First-principles data

Formula  Space group  Case  Theory  Remark  Result
amorphous ternary oxide containing gallium and zinc in a mole ratio of 1 to 5  -  Zn atom (bonded to 4 O; 3.00 Å from the defect) at an O vacancy holding two H (charge 0; as two H on metals; the missing O was bonded to 4 Zn; nearest metals Zn at 2.0 Å, Zn at 2.1 Å, Zn at 2.4 Å, Zn at 2.8 Å and Zn at 2.9 Å)  HSE06 on r2SCAN geometries  such values missed their lab check; a learned potential made the glass; includes a lasting rearrangement of the glass; the sign means little, as η is near 1  ⁶⁷Zn NQCC (C_Q) 12.7 MHz
ordered Hf₀.₅Zr₀.₅O₂  Pc  nearest-neighbor Ti_Hf–Ga_Hf pair, an ordered alloy, in its lowest form at each charge  HSE06  the pair may not be bound; the supercell may bias an open shell's anisotropy; not checked against measurements  slope of defect formation energy vs. (001) biaxial tensile strain, charge state -3, Fermi level at VBM -74 meV/%; strain coefficient of the formation energy for uniaxial stress along [100], tension positive, charge state q = -3, E_F = VBM 18 meV/%
non-crystalline In–Ga–Zn oxide with [In]:[Ga]:[Zn] = 5:1:6  -  Zn atom (neighbours O at 1.94, 1.99 and 2.14 Å; H at 1.58 Å; nearest metal Zn at 2.77 Å; 1.58 Å from the defect) at an O vacancy with one H 3.7 Å away (charge -1; as H on metal; the missing O was bonded to 2 In and 2 Zn; the metals nearest to the vacant site are Zn at 1.8 Å, In at 2.0 Å, Zn at 2.3 Å, In at 2.7 Å and In at 3.4 Å)  HSE06 on r2SCAN geometries  such values missed their lab check; a learned potential made the glass; it may ionize in a larger cell; metals trap two of the electrons, and in HSE06 such forms are almost never as stable as charge +1  ⁶⁷Zn NQCC (C_Q) 24.9 MHz; EFG asymmetry parameter η 0.67
reaction Si3H8* → SiH3SiH2* + SiH3* on Si-terminated MnP-type RhSi(011) (axes b < a < c) precovered with 4.4 PF3 per nm²  -  1.58 nm² cell  optB88-vdW//rev-vdW-DF2  not checked against measurements; it may split as it lands; an adsorbed state may be short-lived  reaction energy relative to isolated adsorbed species, without coadsorbate interactions -0.24 eV
AlN(0001) slab with F at three per four uppermost Al atoms, after 2.0 N per nm² were each swapped for 3 F  -  1.00 nm² cell  rev-vdW-DF2//r2SCAN+rVV10  a rebuilt layer, which a real surface needn't reach; the polar slab has an unscreened field  vacuum potential energy step change from the unmodified surface, relative to the deep-slab potential -0.46 eV
antipolar orthorhombic (Pbca) Hf0.5Zr0.5O2 with Ba on 3.12% of the cation sites and compensating vacancies on 1.56% of the O sites  -  clamped to the polar phase's (111) plane at -3% biaxial strain, in its own lowest orientation, one quasi-random Zr16Hf15BaO63 cell  r2SCAN  not checked against measurements  computed band gap E_g (counting any defect levels) 4.4 eV
C  Fd3̄m  nearest-neighbor V_C–Al_C pair, charge -1, spin 1, about D3d symmetry, nucleus: C with 4 C at 1.53 to 1.55 Å, 2.45 Å from the atom with the most spin, mean of 12 alike  DD-PBE0 on HSE06 geometries  -  ¹³C isotropic hyperfine parameter a_iso 4.79 MHz; anisotropic ¹³C HFC A_aniso (A∥ = A_iso + 2A_aniso) 1.27 MHz; Voronoi spin population of the atom 0.017 electrons
InAlP₂, P-4m2 phase, with 1.56% of P replaced by S (3.4 × 10^20 cm^-3)  -  ordered alloy, periodic array of neutral dopants, at the undoped r2SCAN lattice, no spin-orbit coupling  r2SCAN  not checked against measurements  ΔE_C on doping, lowest sublevel of the split edge -0.099 eV; Bloch spectral weight of the lowest-lying level of the split CB edge 37 %; doping-induced shift of the second-lowest level of the split conduction band edge 0.003 eV; unfolding weight of the second CBM sublevel in order of increasing energy 50 %; doping-induced shift of the third-lowest CBM sublevel 0.101 eV; spectral weight of the third-lowest component of the split conduction band edge 12 %
alpha-Al₂O₃  R3̄c  Ta_Al defect, net spin 1 μB at charge +1 and 2 μB at charge 0  HISS  such values missed their lab check  lattice relaxation energy in charge state +1, starting from the relaxed structure of charge state 0 1.22 eV; mean number of phonons emitted (Huang–Rhys factor) on relaxing in charge state +1 from the charge 0 geometry 15; ħΩ (charge +1, +1/0 configuration coordinate) 72 meV; lattice relaxation energy in charge state 0, starting from the relaxed structure of charge state +1 1.23 eV; mean number of phonons emitted (Huang–Rhys factor) on relaxing in charge state 0 from the charge +1 geometry 16; ħΩ (charge 0, +1/0 configuration coordinate) 68 meV
rhombohedral YOF  R-3m  Ba on Y's site  r2SCAN  -  number of unpaired electrons in the +1 charge state 0.0; number of unpaired electrons in the 0 charge state 1; number of unpaired electrons in the -1 charge state 0.0
MoSi₂  P6₂22  C40 structure, in tension along [2-1-10], other stresses relaxed  r2SCAN  treated as a metal, though r2SCAN gives it a small gap  volume change at 1% tensile strain 0.6 %; volume change at 2.5% tensile strain 1.6 %; volume change at 5% tensile strain 3.3 %; volume change at 7.5% tensile strain 5.0 %; volume change at 10% tensile strain 6.8 %; volume change at 12.5% tensile strain 8.6 %
beta-Si₃N₄  -  nearest-neighbor P_Si–Ge_Si pair, net spin 1 μB at charge -2 and 0 μB at charge -3  r2SCAN + one-dimensional multiphonon theory with HSE06 coupling  it has rearranged away from the named sites; one charge is never the lowest (negative U); the pair isn't bound at some charges; the repulsion is overstated; such values missed their lab check badly, and real capture can be far faster  electron capture cross section by direct multiphonon emission at room temperature for the defect in charge state -2 5.4e-21 cm²
hafnon (HfSiO₄)  -  nearest-neighbor Hᵢ–B_Si pair, charge +1, spin 1/2, about C1 symmetry, nucleus: B with 4 O at 1.41 to 1.58 Å, part of the defect, 1.55 Å from the atom with the most spin  r2SCAN on HSE06 geometries  -  ¹¹B quadrupolar coupling constant C_Q -1.31 MHz; Voronoi spin population of the atom -0.017 electrons
hexagonal GaN  -  nearest-neighbor S_N–Fe_Ga pair, charge 0, spin 2, about Cs symmetry, nucleus: Ga with 4 N at 1.95 to 1.96 Å, 4.76 Å from the atom with the most spin  DD-PBE0 on HSE06 geometries  -  C_Q(⁶⁹Ga) 2.21 MHz; Voronoi spin population of the atom 0.006 electrons
amorphous ternary oxide containing indium and gallium in a mole ratio of 3 to 1  -  In atom (bonded to 5 O; 3.76 Å from the defect) at interstitial H (charge -1; as H on metal; nearest metals In at 1.8 Å, In at 2.1 Å, In at 2.3 Å, In at 2.8 Å and In at 3.5 Å)  HSE06 on r2SCAN geometries  such values missed their lab check, which had only other elements; a learned potential made the glass; usually not the lowest form at this charge  C_Q (e²qQ/h) of ¹¹⁵In 221 MHz
amorphous ternary oxide containing gallium and zinc in a mole ratio of 1 to 2  -  O atom (bonded to 1 Ga and 2 Zn at 1.80 to 1.97 Å), defect-free, quenched sample 7  HSE06 on r2SCAN geometries  such values missed their lab check; a learned potential made the glass  ¹⁷O quadrupole coupling constant (C_Q) 4.27 MHz
OH-terminated α-cristobalite SiO₂(101) bearing 4.9 single Si–OH groups per square nanometer  -  C atom (in C12H14Y; bonded to 3 H and C; one of 2 alike) of the adsorbed product of the step O-H* + Y(MeCp)3 → O-Y(MeCp)2* + MeCpH, coverage 0.61 per nm²  r2SCAN on r2SCAN+rVV10 geometries  the product may have lower forms  Bader charge on C in the ground state 0.07 e; Bader charge on C in the core-hole state, including the charge of the hole -1.10 e; screening electrons gained by the adsorbate with the core hole (Bader count, which overstates charge transfer) 0.05; range of initial-state C 1s core-level shifts among like atoms (max − min) 0.08 eV
near-interfacial V_O defect with one S atom added, a-ZrO₂ on a-Al₂O₃  -  0.1 Å into the amorphous Al2O3 from interface 1  TASK  one site in one model; one charge is only metastable; includes a wider rearrangement of the stack; an unsure charge correction; the same calculation in HSE06 missed its lab check  +3/+2 CTL referenced to the VBM of amorphous ZrO₂ -0.26 eV
the reaction Ru(acac)2(CO)2* → Ru(CH3C(O)CHC(CH2)O)(acac)(CO)2* + H* on Ru(10-15) precovered with 5.9 Si per nm²  -  1.69 nm² cell, acac: acetylacetonate  harmonic transition-state theory on RPBE//rev-vdW-DF2  may be too fast, as any rise to the separated fragments isn't counted; the reactant is unbound in this method, so this means little  base-10 logarithm of the forward reaction rate constant in s⁻¹ at 200 °C 5.9; base-10 logarithm of the forward reaction rate constant in s⁻¹ at 300 °C 6.9; base-10 logarithm of the forward reaction rate constant in s⁻¹ at 400 °C 7.7
W₂N  I4₁/amd  free-standing wire, 0.8 nm across and running along [100],, 18 atoms per repeat, as W12N6, 300 K, current along the wire  RPBE on rescaled r2SCAN geometries  not checked against measurements; partly reconstructed from the ideal cut  ballistic conductance G with a rigid -0.2 eV shift of the Fermi level 4.99 G₀; ballistic conductance G with a rigid -0.1 eV shift of the Fermi level 5.79 G₀; ballistic conductance G with a rigid +0.1 eV shift of the Fermi level 4.92 G₀; ballistic conductance G with a rigid +0.2 eV shift of the Fermi level 3.88 G₀
B at an Ni site in a-Ni₅₀Ta₅₀  -  mean over sites  r2SCAN  not checked against measurements; a learned potential made the glass; only 2 sites gave a value; sites were chosen for an easy hop of the host's atom  vacancy binding energy, E_b, with a neighbouring Ni vacancy (positive if attractive) 0.40 eV; migration barrier into a neighboring Ni vacancy 1.38 eV
an extra Li atom in amorphous GeSe  -  charge +1, mean over cells' lowest sites  r2SCAN  a learned potential made the glass  net Bader charge of Li 0.90 e; total spin magnetic moment 0.0 μ_B
bixbyite-phase In₂O₃(111) after hydroxylation, with 3.4 OH/nm² in bridging positions  -  C atom (in C5HF6O2; bonded to O and 2 C; one of 2 alike) of reacted hexafluoroacetylacetone (enol) (split into C5HF6O2 (on In) and H (on O)), coverage 0.56 per nm²  r2SCAN on r2SCAN+rVV10 geometries  other products may be lower; less sure, as electrons probably drifted into a level that the hole pulls down  Bader charge on C in the core-hole state, including the charge of the hole -0.30 e; screening electrons gained by the adsorbate with the core hole (Bader count, which overstates charge transfer) 0.42
Si(100)-(2×1) with the dangling bond of every dimer atom saturated by one F  -  C atom (in C4F5; bonded to 2 F and C; C-F 1.30 to 1.31 Å, C-C 1.34 Å) of reacted hexafluorobutadiene (split into C4F5 (on Si) and F (on Si)), coverage 0.85 per nm²  r2SCAN on r2SCAN+rVV10 geometries  other products may be lower  Bader charge on C in the ground state 1.01 e